r2SCAN gives an In atom (bonded to 5 O; to 6 O without the defect; 2.63 Å from the defect) at an O vacancy (charge +2; the missing O was bonded to 2 In and 1 Zn; nearest metals Zn at 2.2 Å, In at 2.6 Å, In at 2.6 Å, Zn at 2.9 Å and In at 3.1 Å) in a-In–Ga–Zn–O with cation ratio In:Ga:Zn = 3:1:2 (remark: such values missed their lab check, which had only other elements; a learned potential made the glass) a ¹¹⁵In NQCC (C_Q) of -282 MHz and an electric-field-gradient (EFG) asymmetry η of 0.84. LAK on r²SCAN geometries predicts that the F-43m BP host with selenium incorporated at 1.56% of the phosphorus lattice positions (6.7×10²⁰ cm⁻³) (periodically repeated neutral dopants, lattice constants fixed at the undoped r2SCAN values, no SOC) (remark: not checked against measurements) has an EF − EC (undoped host with the same number of electrons in jellium) of 0.188 eV. r2SCAN gives vacancy-mediated migration of La in orthorhombic Ni2Si (dinickel silicide) (space group Pnma) (Ni sublattice, paired with V_Ni, lattice parameters b < a < c) (remark: this method missed its lab check; the whole cell distorts, so it may depend on the cell's size) a Q at fixed vacancy concentration of 0.59 eV. binary-encounter-Bethe (BEB) theory on Hartree-Fock orbitals with an ωB97M-V threshold predicts that gaseous GaMe2(OCH2CF3) (name: dimethyl(2,2,2-trifluoroethoxo)gallium) (remark: this method missed its lab check) has a peak electron-impact total ionization cross section (TICS) of 16.0 Å². r²SCAN ΔSCF on r²SCAN+rVV10 geometries gives a surface F atom (bonded to 2 Al; 0.3 Å below the adsorbate-free surface's top heavy atom; one of 2 alike) beside reacted CF2 (split into C (on Al and N) and 2 × F (on Al)) on partially F-terminated AlN(0001) (three F to every four top Al atoms) (coverage 1.00 × 10¹⁴ cm⁻²) (remark: its lab check passed, but had no case like this; the slab has an unscreened polarization field; the slab's own field lowers the top's lines by roughly 0.55 eV against the substrate's; other products may be lower) a F 1s core-level binding energy (CLBE, from the surface's pre-adsorption vacuum level, aligned to one measured peak) of 692.83 eV. r²SCAN+rVV10 gives the etch step PF3(g) → F (on 1 In) + PF2 (on 1 As) (PF3 breaking its P-F bond) on bare InAs(110) (1.57 nm² cell) (remark: the saddle may be that of another motion) a change Δp in the outward component of the cell's electric dipole moment from the starting surface to the activated complex of -0.30 e Å. r²SCAN+rVV10 gives one He atom on free-standing monolayer 1H-MoS2 with a hole of one ring (three Mo and three S columns) (at the transition state for passing through) a Δr_S, mean in-plane displacement of the nearest S atoms away from the guest of 0.02 Å, a maximal single-atom displacement in the host sheet of 0.03 Å, a total magnetic moment μ_tot (spin contribution) of 0.00 Bohr magnetons, a m_opp,max within the PAW sphere of 0.40 Bohr magnetons and a magnitude of the largest atomic moment in its PAW sphere of 0.48 Bohr magnetons. HSE06 ΔSCF on r²SCAN geometries gives Ir_i in 4H-carborundum (4H polytype, charge +1, atom: Si with 3 C at 1.81 to 2.00 Å and 1 Ir at 2.18 Å, 2.2 Å from the defect) (remark: such values missed their lab check; the frozen core may make Si's shifts 10 to 20% too large) a Si 2p XPS chemical shift vs. the equivalent site in the defect-free crystal of 0.43 eV and a Si 2p XPS chemical shift vs. the mean of all silicon sites in the defect-free crystal of 0.41 eV. harmonic transition-state theory on rev-vdW-DF2 gives the reaction Si2H6* → 2 SiH3* on Rh(211) precovered with 5.6 Cl per nm² (1.07 nm² cell) (remark: this method missed its lab check on clean surfaces' barriers; an adsorbed state may be short-lived; the path may rise further; only an estimate, as no saddle converged) a log10 kb (s⁻¹ per site, unit coverages) at 300 °C of -22.2. PBEsol ΔSCF on r²SCAN+rVV10 geometries gives a C atom (bonded to 3 H and N; one of 8 alike) of intact adsorbed Hf(NMe2)4 on distorted, bare (100) slab of cubic TaN (coverage 0.65 × 10¹⁴ cm⁻²) (remark: not checked against measurements; the thin slab distorts; the surface is metastable, as it has a lower form; the slab is probably too thin, so it may be 0.4 eV off; the hole is probably overscreened in this small cell; a charge-transfer final state, so the main line may lie higher) a core-level C 1s binding-energy shift (relative to C bonded to 3 H and N in gaseous Hf(NMe2)4, a mean over 8 such atoms, after adding the adsorbate-free surface's work function) of -0.42 eV. detailed balance with unit sticking on rev-vdW-DF2 gives AlH2(iPr-amd) adsorbed on Al/Cu-terminated θ-CuAl2(101) (iPr-amd: N,N'-diisopropylacetamidinate) (remark: this method missed its lab check on binding energies) a log10 k_des (s⁻¹) at 200 °C of 5.0, a log10 k_des (s⁻¹) at 300 °C of 7.4 and a log10 k_des (s⁻¹) at 400 °C of 9.1. r²SCAN-D4/SMD//B3LYP-D4 gives aqueous-phase acidic hydrolysis of the silicon–nitrogen bond by H3O⁺ in silicon nitride modeled as the Si(OH)3-NHSiH3 cluster (no explicit water beyond the model, etchant concentration 1 mol·L⁻¹, associative mechanism) (remark: this method missed its lab check; with so few waters the separated reactants lie too high, so the etchant seems too reactive) a ΔG of the reactant complex vs. separated reactants (25 °C) of -33.9 kJ/mol, a ΔGIM relative to the sum of the isolated reactants (adduct intermediate, T = 25 °C) of -27.6 kJ/mol, a relative free energy of TS2 at 25 °C (Si-N cleavage, separated reactants taken as zero) of 20.0 kJ/mol and a Gibbs free energy of the product complex relative to the separated reactants at 25 °C of -93.3 kJ/mol. HSE06 predicts that a P vacancy near the interface of HfO2 on In-terminated InP(001) (2.0 Å into the InP from interface 2, the lower cation-terminated (001) face of InP against HfO2, at a site bonded to 4 In) (remark: one site in one model; shallow levels aren't counted; includes a wider rearrangement of the stack) has a stable charge state at the VBM of InP of 3 e and a stable defect charge state at EF = EC of InP of -1 e. HSE06 predicts that Pd on Zr's site in monoclinic ZrO2 (space group P21/c) (charge -1, spin 1/2, about C1 symmetry, nucleus: O with 3 Zr at 2.15 to 2.36 Å and 1 Pd at 2.19 Å, 2.19 Å from the atom with the most spin) has an integrated p spin density inside the atomic PAW sphere of 0.010 electrons. rev-vdW-DF2 predicts that an adlayer of EtCp on Al/Ru-terminated RuAl(110) (1.01 nm² cell) has a Φ at 3.9 adsorbates per nm² of 3.28 eV and an adsorbate Bader charge, averaged over the adlayer, at 3.9 adsorbates/nm² of -0.99 e. HISS gives S_O in beta-gallia (space group C2/m) (3-fold Ga-coordinated O site, mean distance 1.91 Å, total magnetic moment 0 μB for q = +4 and 1 μB for q = +3, metastable configuration for q = +4) (remark: it has rearranged away from the named sites; the same atoms are lower as another defect; a lower electronic state was found; one charge is never the lowest (negative U); from an extrapolated curve; such values missed their lab check) a Franck–Condon shift dFC in charge state +3, from the geometry of charge state +4 of 2.87 eV. r2SCAN predicts that a Zn atom (neighbours O at 1.92, 1.93, 1.98 and 2.08 Å; nearest metal In at 2.90 Å; 2.21 Å from the defect) at an O vacancy (charge +2; the missing O was bonded to 1 In and 2 Zn; nearest metals Zn at 2.2 Å, In at 2.2 Å, Zn at 2.2 Å, Zn at 2.5 Å and Zn at 2.8 Å) in amorphous oxide of In and Zn in the atomic ratio 1:3 (remark: such values missed their lab check; a learned potential made the glass) has a nuclear quadrupole coupling constant C_Q of ⁶⁷Zn of 24.7 MHz and an electric-field-gradient (EFG) asymmetry η of 0.34. DD-r²SCAN predicts that Mg on Hf's site next to Ta on Hf's site in HfO2 (space group Pca21) (in its lowest form at each charge) (remark: not checked against measurements) has a relaxation volume (charge state -2, electron reservoir at the VBM) of 1.5 Å^3 and a relaxation volume at charge -2, Fermi level at the bottom of the conduction band of -2.1 Å^3. r²SCAN+rVV10 predicts that a Cl atom (bonded to Zn of the surface; accepting 2 H bonds from O) of reacted SiMe3Cl (split into C3H10OSi (with OH from the slab, with no bond to the surface) and Cl (on Zn)) on hydroxylated w-ZnO(10-10), 3.0 OH_t + 3.0 OH_b + 3.0 H2O per nm² (coverage 0.75 × 10¹⁴ cm⁻²) (remark: other products may be lower) has a Cl–Zn(surf) bond length of 2.24 Å, a shortest d(H···A) of the accepted O–H···A hydrogen bonds of 2.26 Å and a z coordinate relative to the highest non-hydrogen atom of the slab without adsorbate of 0.6 Å. RPBE on rescaled r²SCAN geometries predicts that a free-standing 0.85 nm thick (01-12) film of trigonal Pt2Al3 (space group P-3m1) (at 300 K, for charge transport in the [01-1-1] direction in a slab of 12 atomic planes) (remark: not checked against measurements) has a width-normalised Sharvin conductance GSh/W of 3.81 G₀/nm, a ballistic conductance per unit area of 0.344 ×10¹⁵ S/m², a per-area ballistic conductance ratio (G/A)/(G/A)_bulk of 0.792 and an electrical conductivity normalized to the bulk value for the same constant relaxation time of 0.413. LAK on r²SCAN geometries gives an In atom (with a share of the trapped electrons; neighbours O at 2.13, 2.24, 2.25 and 2.31 Å; nearest metal Ga at 2.78 Å; 2.2 Å from the defect) at an O vacancy (charge 0; the missing O was bonded to 3 Ga; nearest metals Ga at 1.5 Å, In at 2.2 Å, Ga at 2.8 Å, Ga at 2.9 Å and Ga at 3.4 Å) in amorphous oxide of In and Ga in the atomic ratio 1:2 (remark: such values missed their lab check, which had only other elements; a learned potential made the glass) a ¹¹⁵In NQCC (C_Q) of -202 MHz and an electric-field-gradient (EFG) asymmetry η of 0.65. r2SCAN gives Ga_Ge-S_Ge in germanium-I (expt. lattice, Q = +1) a mean Bader charge on the 3 Ge atoms in the lower-valued of 2 groups at 3.1 Å from the defect centre of -0.10 e, a 3-atom average QTAIM charge for the higher-valued of 2 kinds of Ge site 3.1 Å from the defect centre of 0.23 e, a ⟨q_Bader⟩ over 4 Ge atoms at 4.2 Å from the defect centre of 0.00 e, a ⟨q_Bader⟩ over 3 Ge atoms at 5.0 Å from the defect centre of 0.00 e and a ⟨q_Bader⟩ over 3 Ge atoms at 5.1 Å from the defect centre of 0.00 e. optB88-vdW//rev-vdW-DF2 gives the reaction WCl5* + Si* → WCl4* + SiCl* on Si-terminated tetragonal WSi2(112) precovered with 14.5 Si per nm² (1.24 nm² cell) (remark: the same calculation in rev-vdW-DF2 missed its lab check on clean surfaces' barriers; the barrier may be too high, as the path starts above the reactants' lowest state; the surface itself rearranges; the search may have missed a lower arrangement of the layer; the path may rise further; only an estimate, as no saddle converged; further bonds break past the saddle) an activation energy relative to the separately adsorbed reactants of 1.62 eV. r2SCAN gives an O atom (bonded to 2 In and 1 Zn; 3.81 Å from the defect) at an O vacancy holding one H (charge +1; as H on metal; the missing O was bonded to 4 In; nearest metals In at 2.1 Å, In at 2.2 Å, In at 2.4 Å, In at 2.7 Å and Zn at 3.0 Å) in amorphous In-Ga-Zn oxide (In:Ga:Zn = 2:1:3) (remark: not checked against measurements; a learned potential made the glass; without the cell's charged background, about 0.2 eV higher per unit of positive charge; with the core hole its sign may differ) an O 1s binding energy shift without final-state effects, relative to the O average in the defect-free film of -0.33 eV and an initial-state O 1s core-level binding energy shift relative to the same atom in the defect-free structure of 0.18 eV.